At the DFT-r2SCAN level, SrRh2Ge in Cmcm, no. 63 shows an absorption cross section per particle volume (C_abs/V) for a small sphere immersed in water, 400 to 700 nm of 17 μm²/μm³ and an absorption cross section per particle volume (C_abs/V) for a small sphere immersed in water, 700 to 1350 nm of 5.4 μm²/μm³.